Computed values

Formula, Space group, Theory, Enthalpy of mixing ΔH_mix from the P4/mmm end members CrPd₂Au and CrPd₂Ag [meV/atom], ν_VRH, Longitudinal wave velocity of the polycrystalline aggregate [km s⁻¹], Polycrystalline transverse sound velocity [km s⁻¹], Debye temperature ΘD from the average sound velocity [K]
Cr₂Pd₄AgAu, I4/mmm, PBEsol, -3.391, 0.310, 4.826, 2.531, 343.2